Computed values

| Compound | Space group | System | Theory | H atoms taken up per formula unit |
|---|---|---|---|---|
| L12 IrMn3 | - | element: H | the filling of voids (a learned potential's choice of filling) | 1 |
| Hf2IrMn | P4/mmm | element: H | the filling of voids (a learned potential's choice of filling) | 1 |